According to HSE, C_O in baddeleyite (O2Zr) (charge -1, spin 1/2, on the O site with 4 Zr at a mean 2.21 Å, about C1 symmetry, nucleus: Zr with 6 O at 2.05 to 2.31 Å and 1 C at 2.28 Å, 2.28 Å from the atom with the most spin) (remark: this charge is never the stable one; the isotropic part is numerically unsure by about 3 MHz; the isotropic part lacks core polarization) has a ⁹¹Zr isotropic hyperfine coupling constant of -86.5 MHz.

At the r2SCAN on HSE06 geometries level, Va_O–N_O in ordered Hf0.5Zr0.5O2 (#7) (polar orthorhombic phase, Hf and Zr in alternate (001) planes, charge 0, spin 1/2, on the O site with 1 Hf and 2 Zr at a mean 2.11 Å and the O site with 2 Hf and 2 Zr at a mean 2.19 Å, about C1 symmetry, nucleus: Zr with 5 O at 2.04 to 2.26 Å and 1 N at 2.07 Å, 3.93 Å from the atom with the most spin) (remark: the isotropic part is numerically unsure by about 3 MHz; the isotropic part lacks core polarization; in a test radical the isotropic part was over 25% off the all-electron value) shows a ⁹¹Zr isotropic hyperfine coupling constant of -16.0 MHz.